Simulation summary

Q: What does PBE0-1/3+SOC give for Au substituting for Cu in stannite Cu2HgSiTe4 [I-42m] (1 in 8)?
A: The calculated largest Eg near the Fermi energy is 1.698 eV and the calculated E_LUMO − E_HOMO is 1.698 eV.